compound & case & theory & remark & ¹⁷O C_Q [MHz] \\
\hline
amorphous InGaZnO4 & O atom (bonded to 3 In and 1 Zn at 1.87 to 2.60 Å), defect-free, quenched sample 2 & LAK on r²SCAN geometries & such values missed their lab check; a learned potential made the glass; the sign means little, as η is near 1 & -1.16 \\